Calculated properties

compound  case  theory  remark  C 1s binding energy shift vs. C bound to N and 2 C in gaseous aniline [eV]  initial-state part of the C 1s shift (relative to C bonded to N and 2 C in gaseous aniline) [eV]  final-state (screening) part of the C 1s shift (relative to C bonded to N and 2 C in gaseous aniline) [eV]
a-SiO₂ (4.1 OH/nm²)  C atom (in a molecule with no bond to the surface; bonded to 2 C and N) of intact adsorbed aniline, adsorbed at a surface density of 0.69 × 10¹⁴ per cm²  r²SCAN ΔSCF on r²SCAN+rVV10 geometries  not checked against measurements; one small patch, and a learned potential made the glass; the surface is metastable, as it has a lower form  -0.11  0.71  -0.82